Simulation summary

At the vdW-DF2 level, VTiSi4 (space group F222) (+3% biaxial strain in the (001) plane) shows an electronic density of states near the Fermi level (within about 0.2 eV) of 0.362 states/eV per atom.
At the DFT (r2SCAN) level, HfScAl (space group #194) shows an electronic density of states near the Fermi level (within about 0.2 eV) of 1.421 states/eV per atom, an isotropic shear modulus μ (Hill approximation) of 43.80 GPa, a Hill-averaged Young's modulus of 113.7 GPa, a C11 of 152.5 GPa, a C12 of 97.13 GPa and a C13 of 45.26 GPa.